First-principles data

Fe2NiP in I-4; DFT-r2SCAN; shortest Fe–P bond length: 2.23 Å; shortest Ni–P bond length: 2.28 Å
CaAg6Au6 in Immm; DFT-r2SCAN; Vzz(Ca): 0.47 ×10²¹ V/m²; quadrupole asymmetry parameter for calcium: 0.64; magnitude of e²qQ/h at the Ca site: 0.467 MHz; highest ν_NQR(Ca): 0.096 MHz
BaPbF6 in R-3; DFT-r2SCAN; per-atom electron population of the occupied F(2p) states: 5.6; barycentre of the filled part of the F 2p band referenced to the valence band edge Ev: -1.02 eV
tetragonal Co2Zr5Ge in I4/mcm, no. 140; DFT-r2SCAN; Vzz(Co): 4.83 ×10²¹ V/m²; quadrupole asymmetry parameter for cobalt: 0.08; magnitude of e²qQ/h at the Co site: 49.0 MHz; highest ν_NQR(Co): 10.5 MHz; Vzz(Ge): 5.20 ×10²¹ V/m²; quadrupole asymmetry parameter for germanium: 0.01
cubic HgYb in Pm-3m, no. 221; DFT-r2SCAN; Im ε_inter at ħω = 3 eV: 8.5; Im ε_inter at ħω = 5 eV: 4.0
orthorhombic ScY2SbO7 in Imma, no. 74; r²SCAN shifted to the HSE06 gap; static refractive index n(0): 1.94; ε_inf: 3.77; index of refraction n for 589 nm light: 1.97; long-wavelength birefringence: 0.016; Δn(589 nm): 0.018; reciprocal dispersive power: 44
CaLaY2 in R-3m; DFT-r2SCAN; mean Bader charge on calcium atoms: 0.99 e; mean Bader charge on lanthanum atoms: -0.26 e; mean Bader charge on yttrium atoms: -0.35 e
tetragonal NiTi2Hf in P4/mmm, no. 123; DFT-r2SCAN; Im ε_inter at ħω = 0.5 eV: 115; Im ε_inter at ħω = 0.75 eV: 71; Im ε_inter at ħω = 1 eV: 41; Im ε_inter at ħω = 1.25 eV: 37; Im ε_inter at ħω = 1.5 eV: 30; Im ε_inter at ħω = 2 eV: 20